Computed values

Within r²SCAN+SOC, In2V3TiHf2C2 (Fmmm, no. 69) (remark: doubtful: the cell and its end members may not have kept one structure) is found to have an E_mix (ref. HfTi2InC and HfV2InC, both P4/mmm) of -3.122 meV/atom.